Relaxed structures from a DFT study of Cl on C's site next to vanadium (V, which isn't a vacancy) on Si's site in SiC (P63mc)

They can include metastable forms and reference structures, such as a clean host or a free molecule. Learned potentials proposed many of the starting structures, and made any amorphous part.

A periodic cell (C199ClSi199V, charge +1, net moment 3 μB), relaxed in HSE06:
400
Lattice="15.3638 0 0 -7.6819 13.3055 0 0 0 20.1123" pbc="T T T"
Si 0 -0.001 0.003
Si 3.072 0 0.005
Si 6.145 -0.001 0.004
Si 9.22 0 0.001
Si 12.29 0 0
Si -1.538 2.662 0.002
Si 1.537 2.661 0.003
Si 4.608 2.661 0.003
Si 7.683 2.662 0.003
Si 10.755 2.662 0.001
Si -3.073 5.322 0.001
Si -0.001 5.323 0
Si 3.072 5.325 -0.002
Si 6.146 5.323 0
Si 9.218 5.322 0.001
Si -4.61 7.982 0.003
Si -1.536 7.982 0.001
Si 1.536 7.984 -0.001
Si 4.608 7.984 -0.001
Si 7.681 7.983 0
Si -6.146 10.646 0.003
Si -3.072 10.645 0.004
Si 0.002 10.643 0
Si 3.072 10.644 -0.001
Si 6.143 10.643 -0.002
C 0.002 -0.001 1.888
C 3.072 0 1.889
C 6.143 -0.001 1.889
C 9.219 0.001 1.884
C 12.29 0.001 1.883
C -1.538 2.662 1.884
C 1.538 2.66 1.888
C 4.607 2.66 1.889
C 7.682 2.662 1.885
C 10.754 2.662 1.885
C -3.074 5.322 1.885
C -0.001 5.323 1.883
C 3.072 5.324 1.88
C 6.146 5.323 1.882
C 9.218 5.322 1.885
C -4.61 7.983 1.885
C -1.537 7.982 1.884
C 1.536 7.984 1.883
C 4.609 7.984 1.882
C 7.681 7.983 1.882
C -6.146 10.647 1.889
C -3.074 10.647 1.889
C 0.001 10.644 1.882
C 3.072 10.644 1.883
C 6.144 10.644 1.88
Si -0.003 1.775 2.512
Si 3.072 1.77 2.522
Si 6.147 1.776 2.513
Si 9.218 1.775 2.513
Si 12.29 1.774 2.513
Si -1.537 4.436 2.513
Si 1.536 4.439 2.508
Si 4.608 4.439 2.508
Si 7.682 4.436 2.513
Si 10.754 4.436 2.514
Si -3.073 7.096 2.513
Si 0 7.097 2.511
Si 3.072 7.098 2.511
Si 6.144 7.097 2.511
Si 9.217 7.096 2.513
Si -4.61 9.755 2.513
Si -1.534 9.756 2.509
Si 1.537 9.757 2.511
Si 4.608 9.757 2.511
Si 7.678 9.756 2.508
Si -6.142 12.421 2.522
Si -3.077 12.421 2.523
Si 0.002 12.417 2.509
Si 3.072 12.418 2.511
Si 6.142 12.417 2.508
C -0.003 1.776 4.401
C 3.072 1.769 4.423
C 6.146 1.776 4.402
C 9.218 1.775 4.404
C 12.29 1.774 4.404
C -1.537 4.436 4.404
C 1.536 4.442 4.395
C 4.608 4.442 4.396
C 7.681 4.436 4.404
C 10.754 4.436 4.405
C -3.074 7.096 4.404
C 0.001 7.097 4.4
C 3.072 7.099 4.401
C 6.143 7.097 4.401
C 9.217 7.096 4.404
C -4.61 9.756 4.402
C -1.532 9.756 4.396
C 1.537 9.757 4.402
C 4.607 9.757 4.401
C 7.675 9.755 4.396
C -6.142 12.422 4.423
C -3.079 12.422 4.424
C 0.004 12.416 4.396
C 3.072 12.417 4.4
C 6.139 12.415 4.395
Si 9.22 -0.001 5.02
Si 12.287 -0.001 5.021
Si 1.531 2.673 5.012
Si 4.612 2.672 5.013
Si 7.682 2.663 5.025
Si 10.753 2.662 5.025
Si 13.825 2.663 5.024
Si -3.074 5.323 5.025
Si -0.001 5.326 5.021
Si 3.072 5.327 5.02
Si 6.145 5.325 5.021
Si 9.217 5.323 5.025
Si -1.535 7.982 5.02
Si 1.536 7.984 5.023
Si 4.607 7.984 5.023
Si 7.679 7.982 5.021
Si 10.753 7.982 5.025
Si -3.067 10.636 5.014
Si 0.002 10.643 5.021
Si 3.072 10.644 5.023
Si 6.141 10.643 5.02
Si 9.21 10.636 5.013
Si -1.526 13.304 5.014
Si 7.669 13.304 5.012
Si 3.071 0.001 5.07
C 1.528 2.688 6.887
C 4.614 2.687 6.888
C 7.682 2.663 6.912
C 10.753 2.662 6.912
C 13.824 2.663 6.912
C -3.074 5.323 6.911
C -0.002 5.33 6.907
C 3.072 5.327 6.908
C 6.145 5.329 6.907
C 9.217 5.323 6.912
C -1.533 7.98 6.905
C 1.537 7.985 6.909
C 4.607 7.985 6.91
C 7.676 7.98 6.907
C 10.753 7.982 6.912
C -3.056 10.627 6.889
C 0.002 10.643 6.908
C 3.072 10.643 6.909
C 6.141 10.643 6.908
C 9.198 10.627 6.888
C -1.514 13.3 6.889
C 1.541 13.304 6.905
C 4.602 13.304 6.907
C 7.655 13.299 6.887
C 3.07 0.002 7.03
Si 1.452 0.936 7.516
Si 4.688 0.935 7.518
Si 7.697 0.887 7.537
Si 10.752 0.887 7.537
Si 13.81 0.887 7.536
Si 9.219 3.55 7.54
Si -0.009 3.563 7.536
Si 3.071 3.555 7.528
Si 6.152 3.562 7.537
Si 12.287 3.55 7.54
Si -1.538 6.211 7.537
Si 1.534 6.213 7.536
Si 4.608 6.213 7.536
Si 7.681 6.21 7.536
Si 10.753 6.208 7.54
Si -3.065 8.857 7.537
Si 0 8.869 7.536
Si 3.071 8.871 7.538
Si 6.142 8.869 7.536
Si 9.21 8.858 7.537
Si -4.611 11.439 7.518
Si -1.533 11.53 7.533
Si 1.538 11.532 7.536
Si 4.605 11.531 7.536
Si 7.676 11.529 7.528
V 3.065 0.004 9.45
C 7.718 0.888 9.428
C 10.752 0.89 9.429
C 13.788 0.887 9.431
C 1.355 0.992 9.361
C 4.777 0.989 9.364
C -0.02 3.582 9.431
C 3.071 3.552 9.427
C 6.161 3.58 9.432
C 9.22 3.551 9.433
C 12.286 3.551 9.433
C -1.54 6.21 9.429
C 1.535 6.213 9.431
C 4.608 6.213 9.432
C 7.683 6.209 9.43
C 10.753 6.207 9.433
C -3.056 8.839 9.428
C 9.199 8.841 9.432
C 0.001 8.867 9.429
C 3.072 8.871 9.432
C 6.142 8.869 9.432
C -4.614 11.335 9.364
C -1.537 11.532 9.431
C 1.54 11.532 9.429
C 4.605 11.531 9.431
C 7.678 11.531 9.427
Si 6.182 0.013 10.036
Si 12.272 -0.001 10.049
Si 15.322 0.008 10.03
Si 1.509 2.693 10.03
Si 4.632 2.69 10.032
Si 7.687 2.663 10.05
Si 13.819 2.666 10.047
Si -0.009 5.339 10.049
Si 3.071 5.33 10.046
Si 6.151 5.337 10.049
Si 7.672 7.971 10.049
Si 10.756 7.978 10.05
Si -3.066 10.607 10.036
Si 0.008 10.64 10.046
Si 6.138 10.642 10.046
Si 9.205 10.61 10.032
Si 10.753 2.662 10.051
Si -3.075 5.323 10.051
Si 9.219 5.322 10.051
Si -1.528 7.973 10.055
Si 1.536 7.986 10.052
Si 4.605 7.986 10.051
Si 3.07 10.643 10.052
Si 1.55 13.303 10.055
Cl 3.061 0.007 11.796
C 6.196 0.034 11.917
C 12.277 0.003 11.939
C 15.326 0.006 11.935
C 1.512 2.691 11.935
C 4.624 2.688 11.937
C 7.684 2.666 11.941
C 10.753 2.663 11.94
C 13.825 2.662 11.939
C -0.01 5.332 11.939
C 3.072 5.328 11.94
C 6.154 5.332 11.94
C 9.219 5.322 11.94
C 12.289 5.322 11.94
C -1.527 7.97 11.943
C 1.539 7.979 11.941
C 4.61 7.983 11.941
C 7.678 7.971 11.94
C 10.752 7.979 11.941
C -3.077 10.583 11.917
C 0.021 10.632 11.928
C 3.078 10.644 11.941
C 6.14 10.642 11.94
C 9.202 10.617 11.937
C 1.553 13.304 11.943
Si -0.018 1.784 12.582
Si 6.161 1.78 12.578
Si 9.222 1.771 12.57
Si 12.284 1.777 12.569
Si -1.542 4.44 12.569
Si 7.688 4.437 12.571
Si 10.754 4.436 12.568
Si 1.517 4.48 12.573
Si 4.624 4.476 12.574
Si -3.069 7.095 12.57
Si 0.001 7.099 12.573
Si 3.072 7.104 12.57
Si 6.143 7.098 12.574
Si 9.22 7.09 12.571
Si -4.607 9.741 12.578
Si -1.51 9.744 12.577
Si 7.654 9.723 12.574
Si 1.546 9.752 12.564
Si 4.602 9.754 12.57
Si 0.025 12.402 12.577
Si 3.071 12.416 12.573
Si 6.097 12.413 12.573
Si 3.068 2.081 12.655
Si -2.578 12.133 12.746
Si -6.414 12.269 12.655
C -0.002 1.775 14.468
C 3.072 1.789 14.465
C 6.147 1.772 14.468
C 9.22 1.774 14.463
C 12.29 1.774 14.462
C -1.537 4.436 14.462
C 1.535 4.44 14.464
C 4.611 4.44 14.464
C 7.682 4.436 14.463
C 10.755 4.435 14.461
C -3.072 7.095 14.463
C 0.003 7.095 14.465
C 3.073 7.097 14.462
C 6.145 7.097 14.464
C 9.218 7.096 14.463
C -1.533 9.746 14.47
C -4.607 9.757 14.468
C 1.539 9.756 14.459
C 4.609 9.756 14.462
C 7.679 9.753 14.464
C -6.159 12.412 14.465
C -3.055 12.408 14.495
C 0.012 12.421 14.47
C 3.075 12.417 14.465
C 6.141 12.418 14.464
Si 6.173 0.006 15.117
Si 9.227 0.003 15.092
Si 12.284 0.002 15.09
Si 15.341 0.009 15.104
Si 1.517 2.676 15.104
Si 4.631 2.674 15.102
Si 7.69 2.664 15.088
Si 10.754 2.663 15.085
Si 13.818 2.667 15.089
Si -0.005 5.327 15.089
Si 3.073 5.329 15.09
Si 6.151 5.326 15.089
Si 9.22 5.321 15.085
Si 12.289 5.322 15.085
Si -1.534 7.974 15.092
Si 1.537 7.985 15.086
Si 4.609 7.984 15.087
Si 7.681 7.976 15.089
Si 10.756 7.975 15.088
Si -3.064 10.618 15.117
Si 0.004 10.642 15.087
Si 3.072 10.643 15.086
Si 6.139 10.641 15.09
Si 9.218 10.619 15.102
Si -4.604 13.302 15.07
C -0.001 0 16.975
C 3.071 0.001 16.953
C 6.151 0.002 16.987
C 9.221 0.002 16.976
C 12.291 0.001 16.972
C -1.537 2.661 16.972
C 1.536 2.662 16.975
C 4.609 2.662 16.975
C 7.683 2.661 16.973
C 10.755 2.662 16.97
C -3.073 5.322 16.97
C -0.001 5.321 16.972
C 3.073 5.323 16.971
C 6.146 5.322 16.972
C 9.219 5.322 16.97
C -4.609 7.982 16.973
C -1.537 7.98 16.976
C 1.537 7.983 16.97
C 4.609 7.983 16.97
C 7.682 7.983 16.972
C -6.146 10.644 16.975
C -3.072 10.639 16.987
C 0.001 10.644 16.972
C 3.073 10.644 16.97
C 6.145 10.644 16.971
Si 1.536 0.887 17.603
Si 4.61 0.887 17.603
Si 7.689 0.89 17.611
Si 10.755 0.889 17.604
Si 13.823 0.889 17.606
Si 9.22 3.549 17.602
Si 12.289 3.549 17.602
Si -0.004 3.551 17.606
Si 3.073 3.553 17.605
Si 6.15 3.55 17.605
Si -1.538 6.207 17.604
Si 1.535 6.211 17.601
Si 4.61 6.211 17.601
Si 7.684 6.208 17.602
Si 10.755 6.207 17.602
Si -3.072 8.863 17.611
Si 0.001 8.869 17.602
Si 3.072 8.871 17.6
Si 6.144 8.869 17.601
Si 9.219 8.865 17.605
Si -4.609 11.53 17.603
Si -1.531 11.528 17.609
Si 1.538 11.532 17.602
Si 4.607 11.531 17.601
Si 7.678 11.529 17.605
C 1.538 0.886 19.49
C 4.606 0.886 19.491
C 7.682 0.888 19.497
C 10.756 0.889 19.492
C 13.828 0.887 19.493
C 0 3.547 19.493
C 3.072 3.548 19.492
C 6.145 3.547 19.493
C 9.218 3.548 19.491
C 12.291 3.548 19.491
C -1.537 6.208 19.492
C 1.536 6.209 19.489
C 4.609 6.209 19.489
C 7.682 6.209 19.49
C 10.754 6.209 19.491
C -3.073 8.869 19.497
C 0 8.87 19.49
C 3.073 8.87 19.489
C 6.145 8.87 19.489
C 9.218 8.871 19.493
C -4.61 11.534 19.491
C -1.536 11.531 19.495
C 1.537 11.532 19.49
C 4.609 11.532 19.489
C 7.681 11.532 19.492

A periodic cell (C199ClSi199V, charge +3, net moment 1 μB), relaxed in DD-r2SCAN (15.1% exact exchange):
400
Lattice="15.3472 0 0 -7.6736 13.291 0 0 0 20.0951" pbc="T T T"
Si 0 -0.001 0.003
Si 3.069 0 0.003
Si 6.138 -0.001 0.003
Si 9.209 0 0.001
Si 12.276 0 0.001
Si -1.537 2.659 0.002
Si 1.535 2.659 0.003
Si 4.602 2.659 0.003
Si 7.674 2.659 0.002
Si 10.742 2.659 0.002
Si -3.07 5.317 0.002
Si -0.001 5.318 0
Si 3.069 5.32 -0.001
Si 6.139 5.318 0
Si 9.208 5.317 0.002
Si -4.605 7.973 0.002
Si -1.534 7.974 0.001
Si 1.535 7.975 0
Si 4.603 7.975 0
Si 7.672 7.974 0.001
Si -6.14 10.634 0.003
Si -3.069 10.634 0.003
Si 0.002 10.632 0
Si 3.069 10.633 0
Si 6.136 10.632 0
C 0.002 0 1.888
C 3.069 0 1.889
C 6.136 0 1.888
C 9.208 0.001 1.882
C 12.277 0.001 1.882
C -1.536 2.659 1.883
C 1.536 2.657 1.888
C 4.601 2.657 1.888
C 7.674 2.659 1.883
C 10.742 2.659 1.884
C -3.07 5.317 1.884
C -0.001 5.317 1.881
C 3.069 5.319 1.88
C 6.139 5.317 1.881
C 9.208 5.317 1.884
C -4.605 7.975 1.884
C -1.535 7.975 1.882
C 1.534 7.975 1.881
C 4.604 7.975 1.881
C 7.673 7.975 1.882
C -6.139 10.636 1.889
C -3.07 10.636 1.889
C 0 10.633 1.881
C 3.069 10.633 1.882
C 6.137 10.633 1.881
Si -0.003 1.775 2.508
Si 3.069 1.769 2.515
Si 6.141 1.775 2.508
Si 9.209 1.773 2.509
Si 12.276 1.773 2.509
Si -1.536 4.432 2.509
Si 1.534 4.435 2.504
Si 4.603 4.435 2.504
Si 7.674 4.432 2.509
Si 10.742 4.431 2.51
Si -3.069 7.088 2.509
Si 0.001 7.09 2.507
Si 3.069 7.091 2.507
Si 6.137 7.09 2.507
Si 9.207 7.088 2.509
Si -4.605 9.744 2.508
Si -1.532 9.745 2.505
Si 1.536 9.747 2.507
Si 4.602 9.747 2.507
Si 7.669 9.745 2.505
Si -6.136 12.407 2.515
Si -3.073 12.407 2.515
Si 0.003 12.404 2.505
Si 3.069 12.405 2.508
Si 6.135 12.404 2.505
C -0.003 1.774 4.399
C 3.069 1.768 4.425
C 6.14 1.774 4.399
C 9.208 1.773 4.401
C 12.277 1.773 4.401
C -1.535 4.432 4.401
C 1.535 4.437 4.393
C 4.603 4.437 4.393
C 7.673 4.432 4.401
C 10.742 4.431 4.401
C -3.069 7.089 4.401
C 0.001 7.09 4.398
C 3.069 7.092 4.398
C 6.137 7.09 4.398
C 9.207 7.089 4.401
C -4.605 9.745 4.4
C -1.53 9.745 4.395
C 1.536 9.747 4.399
C 4.602 9.747 4.399
C 7.668 9.745 4.395
C -6.135 12.408 4.425
C -3.075 12.408 4.425
C 0.004 12.403 4.394
C 3.069 12.404 4.398
C 6.134 12.403 4.394
Si 3.069 0.002 5.037
Si 6.153 0.001 5.004
Si 9.212 0 5.014
Si 12.273 0 5.014
Si 15.332 0.001 5.004
Si 1.527 2.673 5.002
Si 4.611 2.673 5.002
Si 7.677 2.661 5.016
Si 10.742 2.66 5.018
Si 13.808 2.661 5.016
Si -3.071 5.316 5.018
Si -0.002 5.321 5.013
Si 3.069 5.323 5.012
Si 6.139 5.321 5.013
Si 9.208 5.316 5.018
Si -1.533 7.972 5.014
Si 1.535 7.976 5.016
Si 4.603 7.976 5.016
Si 7.67 7.972 5.014
Si 10.742 7.97 5.016
Si -3.062 10.621 5.001
Si 0.005 10.631 5.013
Si 3.069 10.633 5.016
Si 6.133 10.631 5.013
Si 9.2 10.621 5.001
C -1.538 2.661 6.906
C 1.527 2.688 6.883
C 4.611 2.688 6.883
C 7.675 2.661 6.906
C 10.742 2.659 6.906
C -3.07 5.317 6.906
C -0.001 5.324 6.901
C 3.069 5.323 6.901
C 6.139 5.324 6.901
C 9.208 5.317 6.906
C -1.53 7.971 6.901
C 1.536 7.977 6.903
C 4.602 7.977 6.903
C 7.667 7.971 6.901
C 10.742 7.972 6.907
C -3.05 10.614 6.89
C 0.003 10.631 6.902
C 3.069 10.632 6.904
C 6.134 10.631 6.902
C 9.188 10.614 6.89
C -1.509 13.286 6.887
C 1.54 13.289 6.902
C 4.597 13.289 6.902
C 7.647 13.286 6.887
C 3.069 0.007 7.059
Si 7.696 0.89 7.527
Si 10.742 0.888 7.528
Si 13.789 0.89 7.527
Si 1.432 0.951 7.497
Si 4.706 0.951 7.497
Si 9.211 3.547 7.531
Si 12.273 3.547 7.531
Si -0.014 3.564 7.526
Si 3.069 3.559 7.518
Si 6.151 3.564 7.526
Si -1.536 6.202 7.527
Si 1.533 6.208 7.528
Si 4.604 6.208 7.528
Si 7.674 6.202 7.527
Si 10.742 6.197 7.531
Si -3.06 8.837 7.527
Si 9.198 8.837 7.527
Si 0.004 8.858 7.528
Si 3.069 8.861 7.53
Si 6.134 8.858 7.528
Si -4.605 11.406 7.473
Si -1.521 11.516 7.52
Si 1.539 11.518 7.528
Si 4.598 11.518 7.528
Si 7.658 11.516 7.52
V -4.605 13.236 9.269
C 7.696 0.887 9.423
C 10.742 0.889 9.421
C 13.789 0.887 9.423
C 1.409 0.963 9.37
C 4.729 0.963 9.37
C 9.21 3.545 9.425
C 12.275 3.545 9.425
C -0.012 3.564 9.423
C 3.069 3.552 9.417
C 6.15 3.564 9.423
C -1.537 6.2 9.421
C 1.533 6.206 9.423
C 4.605 6.206 9.423
C 7.675 6.2 9.421
C 10.742 6.2 9.425
C -3.057 8.836 9.423
C 9.195 8.836 9.423
C 0.002 8.859 9.423
C 3.069 8.861 9.424
C 6.136 8.859 9.423
C -4.605 11.357 9.391
C -1.528 11.518 9.419
C 1.538 11.519 9.423
C 4.6 11.519 9.423
C 7.666 11.518 9.419
Si 1.522 2.697 10.025
Si 4.616 2.697 10.025
Si 7.68 2.663 10.042
Si 10.742 2.66 10.044
Si 13.805 2.663 10.042
Si -0.005 5.33 10.04
Si 3.069 5.332 10.038
Si 6.143 5.33 10.04
Si 9.209 5.315 10.044
Si 12.276 5.315 10.044
Si -1.523 7.959 10.041
Si 1.538 7.976 10.043
Si 4.6 7.976 10.043
Si 7.66 7.959 10.041
Si 10.742 7.963 10.043
Si -3.026 10.59 10.031
Si 0.015 10.626 10.039
Si 3.069 10.63 10.043
Si 6.123 10.626 10.039
Si 9.163 10.59 10.031
Si -1.497 13.288 10.028
Si 1.549 13.289 10.04
Si 4.589 13.289 10.04
Si 7.634 13.288 10.028
Cl -4.605 13.284 11.728
C 6.167 0.004 11.926
C 9.221 0.004 11.927
C 12.264 0.004 11.927
C 15.318 0.004 11.926
C -1.534 2.658 11.93
C 1.517 2.681 11.925
C 4.621 2.681 11.925
C 7.672 2.658 11.93
C 10.742 2.66 11.929
C -0.01 5.325 11.927
C 3.069 5.322 11.93
C 6.148 5.325 11.927
C 9.209 5.315 11.929
C 12.276 5.315 11.929
C -4.605 7.975 11.93
C -1.532 7.961 11.927
C 1.534 7.975 11.93
C 4.604 7.975 11.93
C 7.67 7.961 11.927
C -3.059 10.604 11.925
C 0.005 10.63 11.93
C 3.069 10.633 11.93
C 6.133 10.63 11.93
C 9.196 10.604 11.925
Si -0.019 1.784 12.58
Si 6.157 1.784 12.58
Si 9.214 1.776 12.563
Si 12.271 1.776 12.563
Si -1.542 4.434 12.564
Si 7.679 4.434 12.564
Si 10.742 4.43 12.562
Si 1.515 4.481 12.567
Si 4.623 4.481 12.567
Si -3.07 7.08 12.564
Si 0.003 7.09 12.566
Si 3.069 7.099 12.563
Si 6.134 7.09 12.566
Si 9.207 7.08 12.564
Si -4.605 9.723 12.581
Si -1.499 9.703 12.568
Si 1.544 9.742 12.564
Si 4.594 9.742 12.564
Si 7.637 9.703 12.568
Si 0.054 12.397 12.567
Si 3.069 12.402 12.565
Si 6.084 12.397 12.567
Si 3.069 2.108 12.659
Si -6.428 12.239 12.66
Si -2.781 12.239 12.66
C 10.742 4.43 14.45
C -0.002 1.773 14.458
C 3.069 1.786 14.45
C 6.14 1.773 14.458
C 9.209 1.772 14.451
C 12.276 1.772 14.451
C -1.536 4.431 14.451
C 1.532 4.435 14.451
C 4.605 4.435 14.451
C 7.673 4.431 14.451
C -3.069 7.088 14.451
C 0 7.089 14.451
C 3.069 7.09 14.45
C 6.137 7.089 14.451
C 9.207 7.088 14.451
C -4.605 9.744 14.457
C -1.532 9.743 14.451
C 1.535 9.746 14.45
C 4.602 9.746 14.45
C 7.67 9.743 14.451
C -6.151 12.397 14.451
C -3.058 12.397 14.451
C 0.004 12.404 14.451
C 3.069 12.404 14.451
C 6.133 12.404 14.451
Si 3.069 0 15.062
Si 6.166 0.012 15.098
Si 9.216 0.004 15.081
Si 12.269 0.004 15.081
Si 15.319 0.012 15.098
Si 1.509 2.676 15.098
Si 4.628 2.676 15.098
Si 7.685 2.665 15.082
Si 10.742 2.661 15.077
Si 13.8 2.665 15.082
Si -0.008 5.322 15.081
Si 3.069 5.326 15.082
Si 6.145 5.322 15.081
Si 9.21 5.315 15.077
Si 12.275 5.315 15.077
Si -1.534 7.965 15.081
Si 1.535 7.975 15.078
Si 4.603 7.975 15.078
Si 7.672 7.965 15.081
Si 10.742 7.96 15.082
Si -3.067 10.602 15.098
Si 0.008 10.629 15.082
Si 3.069 10.632 15.078
Si 6.13 10.629 15.082
Si 9.204 10.602 15.098
C 3.069 0 16.933
C 6.139 -0.001 16.961
C 9.208 0.001 16.958
C 12.277 0.001 16.958
C 15.346 -0.001 16.961
C -1.536 2.659 16.958
C 1.534 2.66 16.961
C 4.603 2.66 16.961
C 7.673 2.659 16.958
C 10.742 2.659 16.956
C -3.07 5.316 16.956
C -0.001 5.317 16.958
C 3.069 5.317 16.957
C 6.139 5.317 16.958
C 9.208 5.316 16.956
C -4.605 7.974 16.958
C -1.535 7.974 16.958
C 1.534 7.975 16.956
C 4.603 7.975 16.956
C 7.673 7.974 16.958
C -3.069 10.632 16.961
C 0 10.633 16.957
C 3.069 10.633 16.956
C 6.138 10.633 16.957
C 9.207 10.632 16.961
Si 1.532 0.887 17.588
Si 4.605 0.887 17.588
Si 7.679 0.889 17.594
Si 10.742 0.888 17.59
Si 13.806 0.889 17.594
Si -0.006 3.548 17.593
Si 6.144 3.548 17.593
Si 9.21 3.546 17.59
Si 12.275 3.546 17.59
Si 3.069 3.551 17.593
Si -1.537 6.202 17.59
Si 1.533 6.205 17.589
Si 4.605 6.205 17.589
Si 7.675 6.202 17.59
Si 10.742 6.2 17.59
Si -3.069 8.854 17.594
Si 0.001 8.859 17.589
Si 3.069 8.861 17.588
Si 6.137 8.859 17.589
Si 9.207 8.854 17.594
Si -4.605 11.517 17.589
Si -1.53 11.516 17.593
Si 1.537 11.519 17.589
Si 4.601 11.519 17.589
Si 7.668 11.516 17.593
C 1.537 0.885 19.472
C 4.601 0.885 19.472
C 7.672 0.886 19.477
C 10.742 0.887 19.474
C 13.813 0.886 19.477
C 0 3.544 19.477
C 3.069 3.545 19.476
C 6.137 3.544 19.477
C 9.208 3.545 19.475
C 12.277 3.545 19.475
C -1.536 6.203 19.474
C 1.534 6.203 19.473
C 4.604 6.203 19.473
C 7.674 6.203 19.474
C 10.742 6.203 19.475
C -3.07 8.862 19.477
C -0.001 8.861 19.474
C 3.069 8.861 19.473
C 6.138 8.861 19.474
C 9.208 8.862 19.477
C -4.605 11.522 19.473
C -1.535 11.519 19.476
C 1.534 11.519 19.474
C 4.603 11.519 19.474
C 7.673 11.519 19.476
